HSE06//r2SCAN+rVV10 gives the reaction OH(surface) + HCl(g) → Cl(surface) + H2O(g) on hydroxylated α-Al2O3(1-102), with 4.1 terminal OH and 4.1 bridging OH per nm², after replacing 8.2 OH per nm² by Cl (surface unit cell of 1.22 nm²) (remark: not checked against measurements; a rebuilt layer, which a real surface needn't reach; the starting surface has a lower form) a coverage-averaged reaction energy, 0 → this coverage of 0.26 eV and a ΔEr averaged over the coverage interval starting at 5.8 nm⁻² and ending at this coverage of 0.71 eV.

r2SCAN+rVV10 gives the ligand transfer F* + SOCl2 → Cl* + SOFCl, which hands Cl to a top Zr atom (originally bonded to 5 F and 3 O) on fluorinated monoclinic ZrO2(-111) surface at a F coverage of 18.0 nm⁻² (surface unit cell of 1.33 nm²) (remark: other bonds change too; the ligand ends on another atom; the starting site has a lower form; the surface is metastable, as it has a lower form) a product-state Cl-Zr distance between the atoms intended to bond of 4.33 Å.

r2SCAN+rVV10 predicts that antipolar orthorhombic Pbca HfO2 with a tin cation fraction of 6.25% (on a (111) polar-phase template at +2% epitaxial strain, in its own energetically favored orientation, one Hf30Sn2O64 quasirandom configuration) (remark: not checked against measurements) has an energy referenced to the polar Pca21 film of -1.7 meV per formula unit.

r²SCAN gives carbon-doped GaSb (F-43m) with a dopant concentration of 2.7×10²⁰ atoms/cm³ (1.56% of the antimony replaced) (without spin-orbit coupling, r2SCAN+rVV10 cell size and shape kept as before doping, periodically spaced neutral dopants) (remark: the same calculation in HSE06 missed its lab check) a blue shift of the absorption edge of 0.194 eV, a m*h,opt of 0.311 m0 and an intraband plasma frequency of 1.10 eV.

transition-state theory on RPBE with PBEsol's prefactor gives Ti/Rh(111) (single adatom, 3% biaxial tensile strain) (remark: not checked against measurements) an adatom hop rate per path along the easy diffusion direction at 25 °C of 5.2e+07 s⁻¹, an adatom hop rate per path along the easy diffusion direction at 100 °C of 4.7e+08 s⁻¹, an adatom hop rate per path along the easy diffusion direction at 250 °C of 5.7e+09 s⁻¹ and an adatom hop rate per path along the easy diffusion direction at 400 °C of 2.3e+10 s⁻¹.

r²SCAN predicts that Ge on As's site at the Ga core of the 90° Shockley partial in GaAs (F-43m) (Burgers vector 1/6⟨112⟩, line along ⟨110⟩, glide plane (111), core structure: glide set, with the double-period reconstruction, one defect per 16.0 Å of line) has a nearest-neighbor distance of Ge at the dislocation core, charge state +1 of 2.40 Å, a Löwdin charge on Ge at the dislocation core in charge state +1 of -0.10 e, a core-centre distance of the minimum-energy site, charge +1 of 0.4 Å and a Voronoi excess volume, before segregation, of its most favourable core site at charge +1 of 2.2 %.

harmonic transition-state theory on rev-vdW-DF2 predicts that the reaction Ir(CH2CHCHCH2)(Cp)* + O* → Ir(cyclo[CCHCHCHCH])(CH2CHCHCH2)* + OH* on Ir(111) (remark: this method missed its lab check on barriers; an adsorbate's ring lies on the surface, and has nearly left its metal; a lower path, on which other bonds change too, may exist) has a log10 kb (s⁻¹ per site, unit coverages) at 300 °C of -16.9.

r2SCAN+rVV10 with HSE06 band edges predicts that Si(Bi) in alpha-dibismuth tritelluride (atoms exchanged with reservoirs of the pure elements) (remark: not checked against measurements) has a defect formation energy at mid-gap of 1.30 eV and an equilibrium charge state for a mid-gap Fermi level of -1 e.

r2SCAN + one-dimensional multiphonon theory with HSE06 coupling predicts that N on O's site next to interstitial H in bixbyite In2O3 (Ia-3) (net spin 1 μB at charge +1 and 0 μB at charge 0, in a metastable form at charge 0) (remark: one charge is never the lowest (negative U); the host also self-traps holes; from an extrapolated curve; such values missed their lab check badly, and real capture can be far faster) has a σp(T = 300 K) for direct multiphonon capture of a hole at a defect of charge 0 of 9.6e-16 cm².

binary-encounter-Bethe (BEB) theory on G0W0 levels//ωB97X-D3(BJ) predicts that gaseous Ir(hfac)(cod) (name: (1,5-cyclooctadiene)(hexafluoroacetylacetonato)iridium) (remark: not checked against measurements) has a total cross section for ionization by electron impact at 8 eV of 0.0696 Å², a total cross section for ionization by electron impact at 10 eV of 0.981 Å², a total cross section for ionization by electron impact at 12 eV of 2.85 Å², a total cross section for ionization by electron impact at 15 eV of 6.78 Å², a total cross section for ionization by electron impact at 20 eV of 15.3 Å² and a total cross section for ionization by electron impact at 30 eV of 29.4 Å².

r2SCAN-D4/SMD//B3LYP-D4 with no outer waters predicts that the aqueous equilibrium [WO3(OH)]⁻ + C2H6O2 ⇌ [WO2(C2H4O2)(OH)(H2O)]⁻ (ligand, in any protonation state: ethylene glycol) (remark: not checked against measurements, and ωB97M-V/SMD's mean absolute error on binding constants is 9.3 log units) has a logarithm of the equilibrium constant (log_10 K) at 25 °C of 0.1.

harmonic transition-state theory on r2SCAN+rVV10//rev-vdW-DF2 gives the reaction SiH3N(CH3)2* → SiH2N(CH3)2* + H* on Ru/Si-terminated CsCl-type RuSi(110) precovered with 12.3 F per nm² (0.97 nm² surface supercell) (remark: the same calculation in rev-vdW-DF2 missed its lab check on clean surfaces' barriers; the surface itself rearranges; the layer rearranges into a lower form than its reference; an adsorbed state may be short-lived; it may split as it lands; the layer has a lower arrangement that the search missed; counts from the reactant's rearranged layer; may include a further rebuilding of the surface; may be too fast, as any rise to the separated fragments isn't counted) a decadic logarithm of the forward rate coefficient in s⁻¹ at 200 °C of 7.8, a decadic logarithm of the forward rate coefficient in s⁻¹ at 300 °C of 8.8 and a decadic logarithm of the forward rate coefficient in s⁻¹ at 400 °C of 9.4.